Rb$_2$AgAs$_3$Se$_6$ (P2$_1$/c), strontium at the silver position, in the growth regime where the defect forms most readily by r2SCAN+rVV10 with HSE06 band edges (remark: further charges may be stable) -> formation energy with Fermi level in mid gap 1.55 eV
HgIn4As4Se (R3m), Dy on Hg's site, in the growth that favours it most by r2SCAN+rVV10 with HSE06 band edges -> formation energy with Fermi level in mid gap 0.93 eV
PdSO4 (C2/c), Pd vacancy, in the growth that favours it most by r2SCAN with HSE06 band edges (remark: further charges may be stable) -> formation energy with Fermi level in mid gap 1.35 eV
Sr3ZnPdO6 (R-3c), N on O's site, in the growth that favours it most by r2SCAN with HSE06 band edges -> formation energy with Fermi level in mid gap 4.20 eV